We ran HSE06 on r²SCAN geometries on an O atom (bonded to 1 Ga and 3 Zn; 3.83 Å from the defect) at interstitial H (charge -1; as a hydroxyl; nearest metals Ga at 2.5 Å, Ga at 2.5 Å, Ga at 2.8 Å, Ga at 2.9 Å and In at 3.0 Å) in amorphous InGaZnO4 (remark: such values missed their lab check; a learned potential made the glass; metals trap two of the electrons, and in HSE06 such forms are almost never as stable as charge +1; includes a lasting rearrangement of the glass; the sign means little, as η is near 1) and found that its C_Q(¹⁷O) is -2.87 MHz.